Calculated properties

Formula	Space group	System	Functional	Result
LaLiO8W2	I-4, tetragonal	-3% biaxial strain parallel to (001)	DFT (PBEsol)	a-axis lattice constant 5.138 angstrom; lattice constant c 11.53 angstrom; density 7.001 g cm⁻³; average nearest-neighbour interatomic distance 1.899 angstrom; shortest W–neighbor distance in the first coordination shell 1.797 angstrom; longest W bond length in the first coordination shell 1.797 angstrom
ordered Co2Si0.25Ge0.75	Imm2, orthorhombic	-	DFT (PBEsol)	a-axis lattice constant 3.923 angstrom; unit-cell edge length b 9.812 angstrom; lattice constant c 6.795 angstrom; density 9.108 g cm⁻³; average nearest-neighbour interatomic distance 2.316 angstrom; shortest Ge–neighbor distance in the first coordination shell 2.265 angstrom
AlB7N8	Cmm2, orthorhombic	-	PBE+D3(BJ)	a-axis lattice constant 5.187 angstrom; unit-cell edge length b 12.94 angstrom; lattice constant c 4.479 angstrom; density 2.372 g cm⁻³; average nearest-neighbour interatomic distance 1.471 angstrom; shortest Al–neighbor distance in the first coordination shell 1.688 angstrom
HfS2Se6Zr3	Pm, monoclinic	-1.5% uniaxial strain parallel to [010]	PBE+D3(BJ)	a-axis lattice constant 6.429 angstrom; unit-cell edge length b 3.652 angstrom; lattice constant c 12.01 angstrom; density 5.832 g cm⁻³; average nearest-neighbour interatomic distance 2.609 angstrom; shortest Hf–neighbor distance in the first coordination shell 2.528 angstrom